Computed values

1. Rb2AgCrS4 (space group Fddd): r2SCAN+rVV10 hole mass along the a-axis 1.0 m_0
2. Ca2Au5Al2 (space group P4/mmm): r2SCAN ratio of absorption cross-section to particle volume for a small sphere suspended in water at wavelengths of 400 to 700 nm 21 μm²/μm³, ratio of absorption cross-section to particle volume for a small sphere suspended in water at wavelengths of 700 to 1350 nm 3.7 μm²/μm³
3. Rb3Ba2NpSe6 (space group #12): r2SCAN+rVV10 barycentre of the filled part of the Np 5f band referenced to the valence band edge E_v -0.87 eV, occupation n_4p per Se atom 5.0, barycentre of the filled part of the Se 4p band referenced to the valence band edge E_v -1.19 eV
4. Ni3Pt2Cu (space group #12): r2SCAN N(E_F) 0.99 per eV per atom
5. NbCoNiZn (space group #216): r2SCAN ħω_p (intraband, unscreened) 2.89 eV, lowest plasmon excitation energy 15.84 eV, α_s (opaque sample) 45 %, visible light transmittance of a 10 nm film 21 %, mean imaginary part of the interband dielectric function from 800 to 2500 nm 22
6. MnCO3 (space group P2/c): r2SCAN+U shifted to the HSE06 gap static refractive index n(0) 1.73, ε_inf 3.01, refractive index at a wavelength of 589 nm 1.76, Δn (long-wavelength limit) 0.219, birefringence at a wavelength of 589 nm 0.233, Abbe number V_d 47 [lab value: MnCO3 (calcite type, R-3c): refractive index = 1.738 (geometric mean of ordinary (twice) and extraordinary indices); MnCO3 (rhodochrosite, R-3c): size of the birefringence = 0.219 (at 589 nm)]
7. C12H28N2O4Pd (space group P-1): r2SCAN+rVV10 hole mass along the a-axis 13 m_0
8. CoAu3Zn4 (space group #123): r2SCAN occupation n_3d per Co atom 8.0, centroid of the occupied Co 3d PDOS (E_F = 0) -2.18 eV, occupation n_5d per Au atom 9.8, centroid of the occupied Au 5d PDOS (E_F = 0) -5.14 eV, occupation n_3d per Zn atom 10, centroid of the occupied Zn 3d PDOS (E_F = 0) -7.75 eV
9. Y2AgGe2 (space group #127): r2SCAN occupation n_4p per Ge atom 3.1, centroid of the occupied Ge 4p PDOS (E_F = 0) -2.69 eV
10. barium hafnium sulfide (BaHfS3) (space group #12): r2SCAN+rVV10 shifted to the HSE06 gap n_b(589 nm) 2.47, refractive index at 589 nm in a direction 24° from the a axis 2.49, index of refraction at 589 nm for light polarized 14° from the c-axis 3.93
11. RbCdBrCl2 (space group #123): r2SCAN+rVV10 shifted to the HSE06 gap photon energy at which the direct absorption coefficient reaches 1 μm⁻¹ 3.47 eV, calculated energy difference ΔE (absorption onset minus band gap) 0.79 eV, photon energy at which the direct absorption coefficient reaches 10 μm⁻¹ 5.34 eV, optical absorption coefficient for vertical transitions at a wavelength of 589 nm 0.00 per μm, ideal solar cell efficiency for a 0.5 μm thick absorber with direct absorption only 1.0 %
12. Ge2SeS (space group #160): r2SCAN+rVV10 B_0 23 GPa